DFT results

Calculations on a free-standing (001) film of 6 cation layers cut from antipolar orthorhombic (Pbca) Hf0.5Zr0.5O2 (indexed on a 10.0 × 5.2 × 5.1 Å cell, Hf and Zr in alternate planes, at -3% biaxial strain, bare) with r2SCAN+rVV10 (remark: not checked against measurements) yield a surface energy (mean of both faces, relative to the equally strained crystal) of 2.12 J/m2, an energy relative to the bulk monoclinic (P21/c) phase without strain of 664.9 meV per cation, an energy of the equally strained crystal that it was cut from relative to the bulk monoclinic (P21/c) phase without strain of 119.2 meV per cation and a magnitude of the difference between its faces' vacuum levels of 0.00 eV.
Calculations on t-phase Hf₀.₅Zr₀.₅O₂ (P42/nmc) with 6.25% Gd (cation-site basis) and 1.56% compensating O vacancies (O-site basis) (on a (111) polar-phase template at +1% epitaxial strain, in its own energetically favored orientation, one Hf₁₅Zr₁₅Gd₂O₆₃ quasirandom configuration) with r2SCAN+rVV10 (remark: this method missed its lab check; the tetragonal cell is distorted, and is tetragonal only on average) yield an energy relative to the polar Pca21 film of 21.7 meV per formula unit.
With r2SCAN+rVV10, we obtain for the W4 cluster on a (101)-oriented α-cristobalite SiO₂ substrate with NH₂ at an areal density of 4.9 nm⁻² (most stable horizontal arrangement) (remark: may include a change of the surface itself; the surface is metastable, as it has a lower form; the flat form isn't level) a shortest W-W distance within the cluster of 2.27 Å, a shortest distance to a surface O atom of 2.19 Å, a net Bader charge on the cluster of 0.62 e, a net Hirshfeld spin moment on the cluster of 0.0 μB and an adhesion energy against the free cluster frozen in this shape (positive if bound) of 3.98 eV.
With r2SCAN ΔSCF on r2SCAN+rVV10 geometries, we obtain for an F atom (bonded to Mo; 3.0 Å above the adsorbate-free surface's top heavy atom) of intact adsorbed MoF6 on clean NiSi(010) (Pnma setting, b the shortest axis) (surface coverage 0.89 nm⁻²) (remark: not checked against measurements; the thin slab distorts; the surface is metastable, as it has a lower form; partly dissociated, with a bond stretched by over 18%; at best metastable, as a reacted form is lower) a core-level F 1s binding-energy shift (relative to F bonded to Mo in gaseous MoF6, after adding the adsorbate-free surface's work function) of -4.42 eV, an initial-state part of the F 1s shift (relative to F bonded to Mo in gaseous MoF6, after adding the adsorbate-free surface's work function) of -2.04 eV and a final-state (screening) part of the F 1s shift (relative to F bonded to Mo in gaseous MoF6, after adding the adsorbate-free surface's work function) of -2.38 eV.
With HSE06 on r2SCAN+rVV10 geometries, we obtain for wurtzite GaN doped with 16.7% B on the cation sites ((0001) film, εxx = εyy = -3%, single SQS cell (Ga₄₀B₈N₄₈), lowest unconstrained switching pathway found, 48 f.u. switched) (remark: not checked against measurements) a switching barrier of 107.7 meV per formula unit.
Calculations on the V_O+H complex in a-InGaO with In:Ga = 1:5 (EF − E_CBM = 0, vs. ½O₂ and ½H₂) with HSE (remark: a learned potential made the glass; not checked against measurements; some of its traps are shallow in r2SCAN, and may ionise in a larger cell) yield a standard deviation over sites of the formation energy (charge -1) of 0.38 eV.
Calculations on an added O atom (bonded to 1 H at 0.96 Å and 1 Si at 1.64 Å with an angle of 121°; 0.3 Å into the amorphous SiO2 from the Si/SiO2 interface at the channel's upper face) at a Si dangling bond (backed by two Si and one O) with added OH (charge 0; 0.2 Å into the amorphous SiO2 from the Si/SiO2 interface at the channel's upper face) in a stack of HfO₂-on-SiO₂ dielectric stack on the (001) surface of silicon with HSE (remark: one small model of the interface) yield an intrinsic-atomic-orbital (IAO) charge of O (ground state) of -0.82 e.
Calculations on the reaction Ru(acac)3* → Ru(acac)2* + acac* on Ru(0001) precovered with 0.6 acac per nm² (1.59 nm² cell, acac: acetylacetonate) with harmonic transition-state theory on RPBE//rev-vdW-DF2 (remark: the barrier may be too high, as the path starts above the reactants' lowest state; any barrier to entering the layer is left out; DFT didn't follow the whole path; may be too fast, as any rise to the separated fragments isn't counted) yield a log10 of the reaction probability per collision from the gas (300 °C, if the layer doesn't block it) of -25.3.
With r2SCAN+rVV10, we obtain for the reaction GeH4(g) + Cl* → GeH3* + HCl(g) (exchange with a surface group; the two bonds swap partners) at a surface Ge atom on Cl-covered Ge(110) (1.36 nm² surface cell) (remark: not checked against measurements; includes the strain of a crowded layer) an adsorption energy before reaction (negative if bound) of -0.20 eV and a reaction energy (from the separated reactants to the separated products) of -0.04 eV.
With LC-ωPBE-D3(BJ)/SMD//B3LYP-D4, we obtain for aqueous-phase OH⁻-induced scission of the silicon–oxygen bond in SiF₃-OPO(OH)₂ (a cluster representing phosphorus-doped silica glass) (3 additional explicit water molecules, 1 M etchant, associative pathway, not the lowest path found) (remark: this method missed its lab check) a Gibbs energy barrier at 25 °C (largest rise from the reactants or any minimum reached first) of 32.7 kJ/mol.
Calculations on gaseous ReMe3⁺ (cation of: trimethylrhenium) with ωB97M-V//ωB97X-D3(BJ) yield a ground-state spin multiplicity of 4.
Calculations on cyclo-CH(O)CH₂CHCHCHCH adsorbed on Mo(110) with RPBE//rev-vdW-DF2 (remark: the same calculation in rev-vdW-DF2 missed its lab check) yield a formation energy (against H2O(g), CH4(g) and H2(g)) of 6.35 eV.